Formula & Space group & Method & Remark & Result & lab value \\
\hline
I-42d CdSiAs2(101) on Fm-3m GeTe(110), fit 2 & - & r2SCAN+rVV10 with HSE06 band edges & - & barrier height for holes going from CdSiAs$_2$ to GeTe -0.772 eV; barrier height for electrons going from GeTe to CdSiAs$_2$ 0.400 eV & - \\
CoSi contact to Ge(110) & - & r2SCAN & - & interface energy 1.73 J m⁻² & - \\
F$\bar{4}$3m CdTe(100) on a Fm$\bar{3}$m CaTe(100) substrate, fit 2 & - & r2SCAN+rVV10 & - & W$_{sep}$ 0.663 J m⁻²; smallest cross-interface atomic separation 3.14 angstrom; interface dipole 0.794 eV & - \\
C2/c Bi$_2$Se$_3$O$_{10}$(100) on a R$\bar{3}$m Ge$_4$As$_2$Te$_7$(0001) substrate & - & r2SCAN+rVV10 & - & W$_{sep}$ 0.175 J m⁻²; smallest cross-interface atomic separation 3.27 angstrom; interface dipole -0.00221 eV & - \\
P4$_1$2$_1$2 Ti$_5$Si$_4$(001) deposited on Fd$\bar{3}$m Si(111) & - & r2SCAN+rVV10 with HSE06 band edges & this method failed a lab check: a barrier's change between two metals on one substrate & E$_c$ − E$_F$ at the interface 0.401 eV; E$_F$ − E$_v$ at the interface 0.715 eV & - \\
Pbcn V$_2$C(010) on a C2/m ZnV$_2$O$_6$(001) substrate & - & r2SCAN+rVV10 & this method failed a lab check: work of separation & W$_{sep}$ 3.40 J m⁻² & - \\
MnAl3 & P63/mmc & r2SCAN & - & ΔE$_f$ -0.09 eV per atom & MnAl3 (phase not stated): formation enthalpy -15.3 kcal/mol (298 K) \\
Ni8SiP2 & Immm & r2SCAN & - & volume 10.7 Å3/atom & - \\